Mo(C6H6)2 adsorbed on Si0.5Ge0.5(100)-(2×1), with one H on each dimer atom (coverage 0.82 per nm², intact) was studied in r²SCAN+rVV10 (remark: the gap nearly closes, so it's sensitive to the cell and method; one random arrangement of the alloy), where its net atoms-in-molecules (Bader) charge on the adsorbate equals 0.05 e and its shift in the local vacuum level above the surface upon adsorption equals -0.45 eV.

A C atom (in C10H9Co2O4; bonded to 2 C and 2 Co) of reacted dicobalt hexacarbonyl tert-butylacetylene (split into C10H9Co2O4 (on Al and Ru), 2 × CO (on Ru) and H (on Ru)) on bare RuAl(110) (coverage 1.00 per nm²) was studied in r²SCAN ΔSCF on r²SCAN+rVV10 geometries (remark: its lab check passed, but had no case like this; other products may be lower), where its BE(C 1s) relative to the Fermi edge with single-line experimental calibration equals 283.40 eV.